Computed values

r2SCAN with a full core hole predicts that an O atom (of a hydroxyl; neighbours Zn at 1.94 Å (which has 4 O), Zn at 2.05 Å (4 O), Zn at 2.07 Å (4 O); H at 1.003 Å; 1.0 Å from the defect) at interstitial H (charge +1; as a hydroxyl; nearest metals Zn at 2.4 Å, Zn at 2.4 Å, Zn at 2.6 Å, Zn at 2.8 Å and Zn at 2.8 Å) in amorphous GaZnO_x (Ga/Zn = 1/5) (remark: such values missed their lab check; a learned potential made the glass; includes a lasting rearrangement of the glass) has an O K-edge onset energy relative to that of the same atom in the defect-free cell of 1.82 eV and a change in oxygen K-edge X-ray absorption centroid energy from that of the same atom without the defect of 0.91 eV. r2SCAN with half a core hole predicts that an O atom (neighbours Ga at 1.80 Å (which has 4 O), Ga at 1.91 Å (5 O), In at 2.18 Å (5 O); 1.93 Å from the defect) at an O vacancy (charge +2; the missing O was bonded to 1 In, 2 Ga and 1 Zn; nearest metals Ga at 2.1 Å, In at 2.2 Å, Ga at 2.3 Å, Zn at 2.4 Å and Ga at 3.6 Å) in amorphous InGaZnO4 generated with a cooling rate of 270 K/ps (remark: such values missed their lab check; a learned potential made the glass) has an O K-edge onset energy relative to that of the same atom in the defect-free cell of 0.02 eV and a change in oxygen K-edge X-ray absorption centroid energy from that of the same atom without the defect of -0.86 eV.